First-principles data

Within DFT (PBE), 4H-Ag is found to have a density of states within about 0.2 eV of the Fermi energy of 0.281 states/eV per atom. Within DFT (PBEsol), double perovskite MoCrSr$_2$O$_6$ in Fm$\bar{3}$m, No. 225 is found to have a density of states within about 0.2 eV of the Fermi energy of 0.177 states/eV per atom and an electron spin polarization in an energy window around E$_F$ of -94.92 %. Within DFT (PBE), Nb$_2$SrBaO$_6$ in Fm$\bar{3}$m, No. 225 (+1% isotropic strain within the (001) plane) is found to have a density of states within about 0.2 eV of the Fermi energy of 0.243 states/eV per atom. Within DFT (PBEsol), Pb$_2$Co$_3$Fe$_3$C$_2$ in Pmmm, No. 47 is found to have a density of states within about 0.2 eV of the Fermi energy of 1.058 states/eV per atom, an electron spin polarization in an energy window around E$_F$ of -14.96 % and a largest local spin magnetic moment μ$_{spin}$ of 1.529 μ_B. Zr4C3N in Pm-3m was studied in DFT (PBEsol), where its density of states within about 0.2 eV of the Fermi energy equals 0.200 states/eV per atom. Within DFT (PBE), PtLa$_2$O$_4$ in I4/mmm, No. 139 (lattice fixed to that of La$_2$CuO$_4$) (remark: doubtful) is found to have a density of states within about 0.2 eV of the Fermi energy of 0.280 states/eV per atom. Sn$_2$S$_3$Te in P3m1, No. 156 was studied in r²SCAN+rVV10, where its density of states within about 0.2 eV of the Fermi energy equals 0.343 states/eV per atom. Within DFT (PBEsol), a 2D sheet of VHf$_3$Se$_8$ (remark: doubtful: the average over energy may be far from the value at the Fermi level itself, and can even change the other way) is found to have a density of states within about 0.2 eV of the Fermi energy of 0.467 states/eV per atom.